Task: estimate the TPSS result for Ag3In3Sn2 (Pmm2, no. 25) (under 2 GPa pressure).
Answer: average DOS within approximately ±0.2 eV of the Fermi level 0.359 states/eV per atom

Task: estimate the PBEsol result for gallium(III) arsenide (Fm-3m, no. 225) (using the InAs cell parameters).
Answer: average DOS within approximately ±0.2 eV of the Fermi level 0.678 states/eV per atom and mean Fermi velocity ⟨vF⟩ 8.619 10⁵ m/s

Task: estimate the LAK result for VTaCSi (R3m) (+2% uniaxial strain along [0001], other dimensions held).
Answer: average DOS within approximately ±0.2 eV of the Fermi level 0.878 states/eV per atom and mean Fermi velocity ⟨vF⟩ 3.507 10⁵ m/s

Task: estimate the PBEsol result for Hf2Ti3N5 (C2/m) (+2% biaxial strain in the (001) plane, other dimensions held).
Answer: average DOS within approximately ±0.2 eV of the Fermi level 0.415 states/eV per atom, strain energy Es 16.42 meV atom⁻¹ and average of the two in-plane principal stresses (tension taken as positive) 12.51 GPa

Task: estimate the PW91 result for Se4SnZr (P-4m2, no. 115).
Answer: average DOS within approximately ±0.2 eV of the Fermi level 0.197 states/eV per atom

Task: estimate the LDA result for AsMoP (Cmc2_1, no. 36) (+3.6% uniaxial strain parallel to [100]).
Answer: average DOS within approximately ±0.2 eV of the Fermi level 0.221 states/eV per atom

Q: What does PBEsol give for GeNiSiTi (Pm, no. 6)?
A: The average DOS within approximately ±0.2 eV of the Fermi level is 0.608 states/eV per atom.

Task: estimate the BLYP result for NaSn2As2 (R-3m).
Answer: average DOS within approximately ±0.2 eV of the Fermi level 0.367 states/eV per atom